| formula | system | functional | remark | lower estimate of log10 of the relative uptake rate, Ru(0001) vs. SiOCH, at T = 150 °C | upper end of the range of log10(rate on Ru(0001) / rate on SiOCH) for uptake at 150 °C |
|---|---|---|---|---|---|
| Ru(0001) (bare) versus SiOCH, represented by methylated amorphous SiO2 with 2.8 Si–CH3 and 1.4 OH per nm² | initial uptake of bis(ethylcyclopentadienyl)ruthenium after the inhibitor hexamethyldisilazane (100 Pa; a layer with a one-molecule gap in each cell wherever it stays, which leaves SiOCH with none), precursor at 10 Pa | transition-state theory on rev-vdW-DF2//r2SCAN+rVV10 (no better than guessing on published processes) | this method missed its lab check on sticking probabilities; first steps on ideal surfaces, not a film's selectivity; one patch of a glass that a learned potential made; the limits are for a further step that takes 1 s or no time; the slab may have a lower form; this approach missed its lab check on selectivity; uptake on Ru(0001) may be too high; uptake on SiOCH may be too high | 19.1 | 22.0 |